First-principles data

beta-Ca2SiO4 (P21/c) by r²SCAN -> electronic permittivity by r2SCAN 3.10